DFT results

Compound  Space group  System  Method  Remark  Result
cluster of 5 W atoms on Rh(111)  -  unreacted with the surface  GGA-PBEsol  the same calculation in r2SCAN+rVV10 missed its lab check; rests on an intact structure that is metastable against reacting with the surface  energy of the heaped or upright form less the flat-lying form 0.96 eV
wurtzite GaN with Sr on 25% of the cation sites and Hf on 25% of the cation sites  -  stress-free, one quasi-random Ga24Sr12Hf12N48 cell, single domain  DFT-LDA  not checked against measurements  elastic tensor component C11 193 GPa; elastic tensor component C12 123 GPa; elastic tensor component C13 96 GPa; elastic tensor component C33 155 GPa; elastic tensor component C44 54 GPa
diamond cubic Si  Fd-3m  Pd on Si's site, charge -1, spin 1/2, about C1 symmetry, nucleus: Si with 3 Si at 2.34 to 2.37 Å and 1 Pd at 2.35 Å, 2.35 Å from the atom with the most spin  HSE06 hybrid DFT  not the lowest state that a search found; the ground state is unsure  integrated spin magnetization in the atom's Voronoi volume 0.185 electrons; s contribution to the site's PAW-sphere spin magnetisation 0.017 electrons; p-orbital spin population in the atom's PAW sphere 0.063 electrons; d-orbital spin population in the atom's PAW sphere 0.001 electrons
α-quartz SiO2  P3221  P on Si's site next to interstitial H, charge 0, atom: P with 1 H at 1.40 Å and 4 O at 1.59 to 1.67 Å, part of the defect  HSE06 ΔSCF on r²SCAN geometries  such values missed their lab check, which had only other elements  P 2p core-level shift with respect to P_Si in the +1 charge state -2.66 eV
Ru (0001), bare  -  reaction Hf(NMe2)4 → Hf(NMe2)3* + NMe2* (Hf(NMe2)4 = tetrakis(dimethylamido)hafnium) at a full inhibitor layer of 1,2,4-triazole (bound by triazole → C2H3N3*; 3.8 per nm²), less one molecule per cell,, 1.57 nm² cell  rev-vdW-DF2//r²SCAN+rVV10  not checked against measurements; the inhibitors move aside, over an unknown barrier  reaction energy to the adsorbed products, relative to the separated reactants -1.48 eV
interstitial H near the interface of amorphous HfO2 on amorphous In3GaZn2O8  -  6.3 Å into the amorphous In3GaZn2O8 from interface 1, bonded to 1 O at charge +1, bonded to 2 In at charge -1, Fermi level at the VBM of amorphous In3GaZn2O8, against H2 molecules  HISS  one site in one model; not checked against measurements  defect formation energy in charge state +1 -3.52 eV; defect formation energy in charge state 0 2.36 eV
aqueous Si(OH)3-CH2SiH3 + HF2⁻ reaction (Si-C bond broken, SiC or SiCO cluster model)  -  6 further explicit waters, etchant at 1 mol/L, associative path  LC-ωPBE-D3(BJ)/SMD//B3LYP-D4  this method missed its lab check  Gibbs free energy barrier at 25 °C (largest rise from the reactants or any preceding minimum) 162.7 kJ/mol; base-10 logarithm of the per-bond Eyring rate in s⁻¹ at 25 °C and an etchant concentration of 1 mol L⁻¹ -15.7
gaseous ZrCp⁻  -  triplet, anion of: (cyclopentadienyl)zirconium  r²SCAN-D4//ωB97X-D3(BJ)  the singlet is spin-contaminated, so the true gap is probably about twice this  ΔE_elec(singlet − triplet) 0.28 eV
surface reaction cyclo[CH2CH2CH2CH2CH2](ads) → cyclo[CH2CH2CH2CH2CH](ads) + H(ads) on Ir(111)  -  -  rev-vdW-DF2  not checked against measurements  Δ_rE for separately adsorbed species -0.14 eV
W (110), bare  -  MoCl5 adsorbed on a full inhibitor layer of p-toluidine (bound by toluidine → C7H8N* + ½ H2; 2.0 per nm²), 1.48 nm² cell, gas at 10 Pa  transition-state theory on rev-vdW-DF2//r²SCAN+rVV10  not checked against measurements; each molecule is taken to wait as the bound ion; the adsorbed precursor is ionized, so this holds only at about one per cell; with estimated vibrations  log10 of the equilibrium fractional coverage of the molecular (non-dissociated) precursor state at 400 °C, ignoring its reactions 0.0
gas-phase reaction Rh(allyl)(cod) + NH3 → Rh(NH2)(cod) + propene  -  cod: 1,5-cyclooctadiene  ωB97M-V//PBE0-D3(BJ)  not checked against measurements; the saddle lies below the separated products; the barrier from the reactants' complex may be much higher  ΔH‡ (298 K), one step, relative to separated reactants 80.9 kJ/mol; ΔG^‡ at 298 K, 1 bar for one step, referenced to isolated reactants 128 kJ/mol; ΔG^‡ at 500 K, 1 bar for one step, referenced to isolated reactants 160 kJ/mol; ΔG^‡ at 700 K, 1 bar for one step, referenced to isolated reactants 192 kJ/mol
clean AlN(10-10)  -  Hf atom (bonded to 4 Cl, and to 2 N of the surface) of intact adsorbed HfCl4, coverage 1.08 per nm²  r²SCAN ΔSCF on r²SCAN+rVV10 geometries  not checked against measurements; less sure, as electrons probably drifted into a level that the hole pulls down; less sure for a transition metal in a compound  shift in Hf 4f7/2 core ionisation energy relative to hafnium attached to 4 Cl in HfCl4 gas -1.92 eV; screening contribution to the Hf 4f7/2 binding energy shift with respect to Hf bound to 4 Cl atoms in gaseous HfCl4 -1.65 eV